First-principles data

## InGaZnO$_{4}$ (amorphous, low density, 5.53 g/cm³), O atom (bonded to 3 In and 1 Ga; 3.61 Å from the defect) at an O vacancy holding one H (charge -1; as H on metal; the missing O was bonded to 4 In; nearest metals In at 1.9 Å, In at 2.0 Å, In at 2.5 Å, In at 2.7 Å and Ga at 3.6 Å)
HSE06 on r²SCAN geometries results
remark: such values missed their lab check; a learned potential made the glass; metals trap two of the electrons, and in HSE06 such forms are almost never as stable as charge +1; includes a lasting rearrangement of the glass
electric quadrupole coupling constant C_Q of the O-17 nucleus: 3.06 MHz